Calculated properties

[DFT-r2SCAN] S solute occupying a host-atom site in the Σ5 (210)/[001] symmetric tilt GB of fcc Cu, 0.14 nm² of boundary per S atom, tensile test along the boundary normal at T = 0 K, in-plane lattice constants held fixed, 30-site bicrystal, shortest in-plane dimension 3.6 Å, boundary separation 12 Å, zero strain at the length of the solute-free bicrystal (remark: less sure, as a step didn't converge; a rearranged structure's, as it gave way in part first, so it may depend much on the loading steps): distance between the Cu-S neighbours that the load stretches most (at the highest stress) = 5.60 Å, R_void,max at the highest stress, to the nearest nuclear center = 2.6 angstrom, max. lateral slip, neighbouring atoms, at peak stress = 2.8 angstrom